Computed values

1. orthorhombic La₄SbSeS₂ [Pmmm, orthorhombic]: N12 (remark: doubtful: it includes the strain energy of another functional's geometry) E_mix (ref. La₄SbSe₃ and La₄SbS₃, both Pmmm) 20.99 meV/atom